Calculated properties

Within DFT (r2SCAN), HfTiO4 (hafnium titanate) in Pnc2, orthorhombic is found to have a density of 7.14 g/cm³, an energy above competing phases of 29 meV/atom and a cohesive energy of 7.28 eV/atom. In the lab, HfTiO4 (Pbcn) shows a density of 7.21 g/cm³.
NaAg(IO3)2 in P21/c was studied in DFT (r2SCAN), where its density equals 5.27 g/cm³, its energy above competing phases equals 11 meV/atom and its cohesive energy equals 2.98 eV/atom.
YAgSi in P-6m2, hexagonal was studied in DFT (r2SCAN), where its density equals 6.04 g/cm³, its energy above competing phases equals 94 meV/atom and its states at Fermi level equals 0.47 per eV per atom.
KMo3O9 in C2/m, monoclinic was studied in r2SCAN+rVV10, where its density equals 5.15 g/cm³, its energy above competing phases equals 125 meV/atom, its cohesive energy equals 5.50 eV/atom and its states at Fermi level equals 0.08 per eV per atom.
Within r2SCAN+rVV10, SrCd2P2 in P-3m1, trigonal is found to have a density of 5.26 g/cm³, an energy above competing phases of -93 meV/atom and a cohesive energy of 3.09 eV/atom.
Within DFT (r2SCAN), SrTiN2 in I-42d is found to have a density of 4.36 g/cm³ and a cohesive energy of 5.51 eV/atom.
Within DFT (r2SCAN), SrWO3 in Pm-3m is found to have a density of 8.36 g/cm³, an energy above competing phases of 167 meV/atom, a cohesive energy of 6.23 eV/atom and a states at Fermi level of 0.25 per eV per atom.
Within DFT-PBEsol, CsPd5PbS2 in P4/mmm, tetragonal is found to have a density of 8.82 g/cm³ and a states at Fermi level of 0.54 per eV per atom.
Cd(OH)Br (cadmium hydroxybromide) in C2/m, monoclinic was studied in r2SCAN+rVV10, where its density equals 5.16 g/cm³, its energy above competing phases equals -21 meV/atom and its cohesive energy equals 3.17 eV/atom.
HfTiInN in P-3m1, trigonal was studied in DFT (r2SCAN), where its density equals 9.46 g/cm³, its energy above competing phases equals 15 meV/atom, its cohesive energy equals 5.72 eV/atom and its states at Fermi level equals 0.41 per eV per atom.
Within DFT-PBE, Ta2Nb in Cmme, orthorhombic is found to have a density of 13.80 g/cm³, an energy above competing phases of -1 meV/atom, a cohesive energy of 7.75 eV/atom and a states at Fermi level of 1.39 per eV per atom.
CsCd4SnSb2 in P4/mmm, tetragonal was studied in DFT-PBEsol, where its density equals 6.50 g/cm³ and its states at Fermi level equals 0.20 per eV per atom.